PBEsol+D3(BJ) run on Ga2 Se1 Te1 (space group P3m1), ordered, space group P3m1, 33% unlike pairs (remark: doubtful: it includes the strain energy of another functional's geometry) finished: ΔEf = -0.37 eV per atom
GGA-PBEsol run on Ag1 Al1 (space group R-3m) finished: ΔEf = -0.07 eV per atom
PET-OMat-S (machine-learned potential) run on Al4 Ni1 (space group I4/mmm) finished: ΔEf = -0.24 eV per atom
MACE-MPA-0+D3(BJ) (machine-learned potential) run on Ge1 O8 Si1 Zr2 (space group I-4) finished: ΔEf = -3.03 eV per atom
GGA-PBE run on PtAl3 (space group C2/m) (remark: doubtful: it includes the strain energy of another functional's geometry) finished: ΔEf = -0.48 eV per atom
r²SCAN run on MgCdSn2O4 (space group P4mm) (remark: doubtful: it includes the strain energy of another functional's geometry) finished: ΔEf = -1.53 eV per atom
PBE+U run on Na5 O4 V1 (space group Pmmn) finished: ΔEf = -1.81 eV per atom
RPBE run on Au1 Pt1 (space group Imma) finished: ΔEf = 0.08 eV per atom